Computed values

crystal & system & theory & remark & in-plane IR intensity per cell (x + y) [km/mol] \\
\hline
alpha-cristobalite SiO$_2$ (101) surface carrying 4.9 × 10¹⁴ single silanols/cm² & band of the C-C stretch of CH bonded to two C and Ru (the lower in wavenumber of 2 such; one mode per cell) at the reacting site before the step O-Ru(C5H5)* + HCOOH → O-Ru(O2CH)* + CpH (earlier: RuCp2 binds at O-H and loses Cp as CpH), 1.6 nm² cell & PBEsol & not checked against measurements; rough, from few k-points & 1.6 \\